Computed values

We ran r2SCAN+rVV10 on monoclinic RbGe3AsS5 [Cc] and found that its crystal density is 3.60 g/cm3 and its E_coh per atom is 3.70 eV/atom.

When rhombohedral Ac2CuFeO6 [R-3] is calculated with r2SCAN+U, the crystal density is 9.03 g/cm3 and the E_compound − E_competing phases is -8 meV/atom.

When monoclinic K2(OH)Br [P2_1/m] is calculated with r2SCAN meta-GGA, the crystal density is 2.54 g/cm3, the E_compound − E_competing phases is 3 meV/atom and the E_coh per atom is 3.30 eV/atom.

We ran r2SCAN+rVV10 on LiHSO4 [P21/c] and found that its crystal density is 2.28 g/cm3, its E_compound − E_competing phases is -5 meV/atom and its E_coh per atom is 4.30 eV/atom. Measurements on LiHSO4 (P21/c) find a density of 2.123 g/cm³ (286 K).

When hexagonal SmPtP [P-6m2] is calculated with r2SCAN meta-GGA, the crystal density is 10.52 g/cm3, the E_compound − E_competing phases is -91 meV/atom and the N(E_F) is 0.44 per eV per atom.

When cubic Ti2Ir6B [Fm-3m] is calculated with r2SCAN meta-GGA, the crystal density is 16.98 g/cm3, the E_coh per atom is 7.24 eV/atom and the N(E_F) is 0.329 per eV per atom.

When tetragonal BaGa2Se4 [I422] is calculated with r2SCAN meta-GGA, the crystal density is 4.81 g/cm3, the E_compound − E_competing phases is 9 meV/atom and the E_coh per atom is 3.82 eV/atom. Experiment gives BaGa2Se4 (SrAl2Se4 type, Cccm) a density of 4.78 g/cm³ (directly measured density).

When monoclinic YCI [C2/m] is calculated with r2SCAN+rVV10, the crystal density is 5.14 g/cm3, the E_compound − E_competing phases is -20 meV/atom, the E_coh per atom is 5.56 eV/atom and the N(E_F) is 0.33 per eV per atom.

When hexagonal Mg2NiSn [P6_3/mmc] is calculated with DFT (PBE), the crystal density is 4.69 g/cm3, the E_coh per atom is 2.79 eV/atom and the N(E_F) is 0.43 per eV per atom.

When monoclinic CaBe2F6 [P2] is calculated with r2SCAN meta-GGA, the crystal density is 2.84 g/cm3, the E_compound − E_competing phases is 70 meV/atom and the E_coh per atom is 5.36 eV/atom.

When monoclinic Cs2Ti2O5 (cesium dititanate) [C2/m] is calculated with r2SCAN meta-GGA, the crystal density is 4.54 g/cm3, the E_compound − E_competing phases is -16 meV/atom and the E_coh per atom is 5.67 eV/atom.

When ScAl [Cmcm] is calculated with DFT (PBE), the crystal density is 2.95 g/cm3, the E_compound − E_competing phases is 41 meV/atom, the E_coh per atom is 4.19 eV/atom and the N(E_F) is 1.15 per eV per atom.

When rhombohedral Co3Be4As [R-3m] (ISPIN = 1) is calculated with r2SCAN meta-GGA, the crystal density is 6.43 g/cm3, the E_coh per atom is 4.10 eV/atom and the N(E_F) is 0.461 per eV per atom.

We ran r2SCAN+rVV10 on hexagonal CsTiBr3 [P6_3/mmc] and found that its crystal density is 4.46 g/cm3, its E_compound − E_competing phases is -50 meV/atom and its E_coh per atom is 3.74 eV/atom.

We ran r2SCAN+U on orthorhombic NiTeO4 [P2_12_12] and found that its crystal density is 6.44 g/cm3.

When monoclinic LuBi(BO3)2 [P2_1/m] is calculated with r2SCAN meta-GGA, the crystal density is 7.20 g/cm3, the E_compound − E_competing phases is 60 meV/atom and the E_coh per atom is 6.20 eV/atom.

When CsAuBr4 [C2/c] is calculated with r2SCAN+rVV10, the crystal density is 5.12 g/cm3, the E_compound − E_competing phases is -10 meV/atom and the E_coh per atom is 2.63 eV/atom.

We ran r2SCAN meta-GGA on tetragonal Gd2Fe2Ru3Ga9 [I4/mmm] and found that its crystal density is 8.98 g/cm3, its E_compound − E_competing phases is 82 meV/atom, its E_coh per atom is 4.28 eV/atom and its N(E_F) is 0.41 per eV per atom.

When orthorhombic LiSrGe2 [Pnma] is calculated with DFT (PBE), the crystal density is 4.27 g/cm3, the E_compound − E_competing phases is 9 meV/atom, the E_coh per atom is 3.20 eV/atom and the N(E_F) is 0.40 per eV per atom.

When Ba2VWO6 [Fm-3m] is calculated with r2SCAN+U, the crystal density is 7.53 g/cm3 and the E_compound − E_competing phases is -13 meV/atom.

When orthorhombic WMoCr2Rh6 [Amm2] (ISPIN = 1) is calculated with r2SCAN meta-GGA, the crystal density is 12.24 g/cm3, the E_coh per atom is 5.42 eV/atom and the N(E_F) is 0.752 per eV per atom.

We ran r2SCAN meta-GGA on Li8Fe3Pd9 [R-3m] and found that its crystal density is 7.20 g/cm3, its E_compound − E_competing phases is 36 meV/atom, its E_coh per atom is 3.49 eV/atom and its N(E_F) is 0.39 per eV per atom.

We ran r2SCAN meta-GGA on TaVN3 [Pnma] and found that its crystal density is 10.03 g/cm3, its E_compound − E_competing phases is 161 meV/atom, its E_coh per atom is 6.46 eV/atom and its N(E_F) is 0.29 per eV per atom.

When spinel cadmium indium selenide [Fd-3m] is calculated with r2SCAN meta-GGA, the crystal density is 5.84 g/cm3, the E_compound − E_competing phases is 19 meV/atom and the E_coh per atom is 3.00 eV/atom. In experiments on CdIn2Se4 (tetragonal pseudocubic, P-42m), the density is 5.54 g/cm³.